Simulation summary

GW (G0W0@PBEsol) run on tetragonal ordered AlAs0.5Sb0.5 (P-4m2, No. 115), under uniaxial strain of -2% in the [100] direction finished: theoretical Eg = 1.2 eV
GGA-PBEsol run on monoclinic NiCoSi4 (C2/m, No. 12), under uniaxial strain of -3.6% in the [100] direction finished: average volume per atom = 12 Å³/atom
LAK run on Lu6AuCd (Pm-3) finished: theoretical Eg = 0.0 eV
r²SCAN run on Sn4S5Se3 (R3m) finished: formation enthalpy = -0.5 eV/atom